Computed values

OFR2 run on AsS2 in P-3m1 finished: D(E) averaged from about 0.2 eV below to about 0.2 eV above EF = 0.474 states/eV per atom
DFT (r2SCAN) run on TaW7 in P4/mmm, +2% (100) biaxial strain, out-of-plane dimension fixed finished: D(E) averaged from about 0.2 eV below to about 0.2 eV above EF = 0.340 states/eV per atom, strain-induced change in total energy = 26.80 meV atom⁻¹, half-trace of the in-plane stress tensor (compression negative) = 12.70 GPa
DFT (PBEsol) run on NaCl-type YSe finished: D(E) averaged from about 0.2 eV below to about 0.2 eV above EF = 0.489 states/eV per atom, Fermi velocity averaged over the Fermi surface = 8.536 10⁵ m/s, VRH shear modulus G = 35.01 GPa, VRH Young's modulus = 92.76 GPa, single-crystal elastic constant C11 = 220.4 GPa, single-crystal elastic constant C12 = 22.14 GPa
WC run on CuFeS2 in P-4m2, lattice parameters set to CuAlS2 values finished: D(E) averaged from about 0.2 eV below to about 0.2 eV above EF = 1.077 states/eV per atom, Fermi velocity averaged over the Fermi surface = 1.967 10⁵ m/s, near-EF spin polarization = -45.00 %, maximum site-projected spin moment = 3.323 Bohr magnetons [experimental value: unstrained CuFeS2 (chalcopyrite, I-42d): ordered moment 3.8 μB (for Fe)]
DFT (PBEsol) run on CaCu3PdZn2 in Fmm2, -1.6% biaxial strain in the (001) plane (remark: doubtful) finished: D(E) averaged from about 0.2 eV below to about 0.2 eV above EF = 0.340 states/eV per atom
DFT (r2SCAN) run on alpha-PuSi2 (remark: not the ground state; doubtful: the cell isn't fully relaxed) finished: D(E) averaged from about 0.2 eV below to about 0.2 eV above EF = 1.651 states/eV per atom, near-EF spin polarization = 69.71 %, maximum site-projected spin moment = 5.198 Bohr magnetons
hybrid DFT (HSE06) run on NbCu3Al in Cmcm, ε_[001] = +1.5%, uniaxial finished: D(E) averaged from about 0.2 eV below to about 0.2 eV above EF = 0.325 states/eV per atom
DFT (r2SCAN) run on Mn3FeCo4 in P4/mmm finished: D(E) averaged from about 0.2 eV below to about 0.2 eV above EF = 0.641 states/eV per atom, near-EF spin polarization = 69.97 %, maximum site-projected spin moment = 3.181 Bohr magnetons, M_orb for the most magnetic atomic species = 0.007 Bohr magnetons
DFT (PBEsol) run on MnFePdNi in P2/m (remark: not the ground state) finished: D(E) averaged from about 0.2 eV below to about 0.2 eV above EF = 0.845 states/eV per atom, Fermi velocity averaged over the Fermi surface = 3.217 10⁵ m/s, near-EF spin polarization = -45.85 %, VRH shear modulus G = 78.35 GPa, VRH Young's modulus = 204.3 GPa, maximum site-projected spin moment = 3.378 Bohr magnetons
DFT (LDA) run on HfTa2SiC4 in P3m1, lattice parameters set to HfTi2SiC4 values finished: D(E) averaged from about 0.2 eV below to about 0.2 eV above EF = 0.189 states/eV per atom
optB88-vdW run on W8Pt in I4/mmm finished: D(E) averaged from about 0.2 eV below to about 0.2 eV above EF = 0.822 states/eV per atom
SCAN+rVV10 run on IrCu4Al5 in C2/m finished: D(E) averaged from about 0.2 eV below to about 0.2 eV above EF = 0.265 states/eV per atom
DFT (r2SCAN) run on Pt2Ni in P-3m1 finished: D(E) averaged from about 0.2 eV below to about 0.2 eV above EF = 0.753 states/eV per atom, Fermi velocity averaged over the Fermi surface = 5.127 10⁵ m/s, near-EF spin polarization = -45.68 %, maximum site-projected spin moment = 1.133 Bohr magnetons
DFT (r2SCAN) run on Fe2RhCo2NiGa2 in P-4m2 finished: D(E) averaged from about 0.2 eV below to about 0.2 eV above EF = 0.338 states/eV per atom, near-EF spin polarization = -12.57 %, VRH shear modulus G = 89.81 GPa, VRH Young's modulus = 233.0 GPa, single-crystal elastic constant C11 = 344.3 GPa, single-crystal elastic constant C12 = 71.10 GPa
rVV10 run on Ti2S2SeTe in Pm finished: D(E) averaged from about 0.2 eV below to about 0.2 eV above EF = 0.666 states/eV per atom
DFT (PBEsol) run on Sc2Mn2Ga2C in C2/m, under 5 GPa pressure finished: D(E) averaged from about 0.2 eV below to about 0.2 eV above EF = 0.571 states/eV per atom